Computed values

RPBE run on Sc3RuOs2P3 in Amm2, (102) surface finished: adsorption energy of N by RPBE = -0.50 eV
RPBE run on ScRuP in P-62m, (11-21) surface finished: adsorption energy of N by RPBE = -0.35 eV
RPBE run on Co15Ni8B6 in Fm-3m, (111) surface plane finished: adsorption energy of N by RPBE = -0.63 eV, adsorption energy of O by RPBE = -0.11 eV, adsorption energy of N less that of O by RPBE = -0.52 eV
RPBE run on Li3Ba4SiP2 in Pm, (001) surface plane finished: adsorption energy of N by RPBE = -0.60 eV
RPBE run on LiLaSb2 in P4/nmm, (102) surface plane finished: adsorption energy of N by RPBE = 0.32 eV
RPBE run on TbNi2P2 in I4/mmm, (103) surface plane finished: adsorption energy of N by RPBE = -0.10 eV, adsorption energy of O by RPBE = -0.73 eV, adsorption energy of N less that of O by RPBE = 0.63 eV
RPBE run on KBaAg5Al5 in Amm2, (011) surface plane finished: adsorption energy of N by RPBE = -0.19 eV
RPBE run on ordered W0.5Mo0.5C in Imm2, (001) surface plane finished: adsorption energy of N by RPBE = -0.55 eV